amorphous In-Ga oxide (In:Ga = 2:1), In atom (bonded to 6 O at 2.06 to 2.23 Å), defect-free, quenched sample 3
functional: r2SCAN with semicore states
remark: such values missed their lab check, which had only other elements; a learned potential made the glass
¹¹⁵In quadrupole coupling C_Q (eQV_zz/h): -182 MHz

amorphous InZnO_x (In/Zn = 2/1), In atom (bonded to 5 O at 2.06 to 2.38 Å), pristine, quenched model 4
functional: LAK on r2SCAN geometries
remark: such values missed their lab check, which had only other elements; a learned potential made the glass
¹¹⁵In quadrupole coupling C_Q (eQV_zz/h): -313 MHz